First-principles data

Task: estimate the HSE result for Sc2AgIn (space group P4/mmm) (at 1 GPa) (remark: doubtful; without LO-TO splitting).
Answer: highest Γ-point phonon frequency 225 1/cm

Task: estimate the GGA-PBEsol result for CuF₃ (space group R3̄c) (biaxially strained by -2.4% in the (101̄0) plane) (remark: without LO-TO splitting).
Answer: highest Γ-point phonon frequency 580 1/cm

Q: What does PBEsol+D3 give for BBr₃ (space group P6₃/m) (P = 4 GPa) (remark: without LO-TO splitting)?
A: The highest Γ-point phonon frequency is 804 1/cm.

Q: What does LDA give for Ti₂HfSb (space group P4/mmm) (remark: without LO-TO splitting)?
A: The highest Γ-point phonon frequency is 228 1/cm.

Q: What does GGA-PBEsol give for Zr₃Rh (space group Pm3̄n) (remark: without LO-TO splitting)?
A: The highest Γ-point phonon frequency is 250 1/cm.

Q: What does GGA-PBEsol give for Sc₂AlF₉ (space group P3̄m1) (biaxially strained by -0.8% in the (0001) plane) (remark: without LO-TO splitting)?
A: The highest Γ-point phonon frequency is 694 1/cm.

Q: What does PET-MAD-S 1.6 (machine-learned potential) give for ordered Ba₂CuAs₀.₅P₀.₅ (space group P2/m) (remark: without LO-TO splitting)?
A: The highest Γ-point phonon frequency is 199 1/cm.

Task: estimate the MACE-MPA-0 (machine-learned potential) result for NbPd2Pt (space group P4/mmm) (remark: without LO-TO splitting).
Answer: highest Γ-point phonon frequency 191 1/cm

Task: estimate the AM05 result for LiNi₂Si (space group Fm3̄m) (remark: without LO-TO splitting).
Answer: highest Γ-point phonon frequency 525 1/cm

Q: What does HSE give for SrCuP (space group P6₃/mmc) (remark: without LO-TO splitting)?
A: The highest Γ-point phonon frequency is 259 1/cm.

Task: estimate the SevenNet-l3i5 (machine-learned potential) result for HCdOF (space group Pnma) (remark: without LO-TO splitting).
Answer: highest Γ-point phonon frequency 3469 1/cm

Task: estimate the PET-OMAD-S (machine-learned potential) result for ordered Hf₀.₂₅Zr₀.₇₅Au₂ (space group Immm) (remark: without LO-TO splitting).
Answer: highest Γ-point phonon frequency 186 1/cm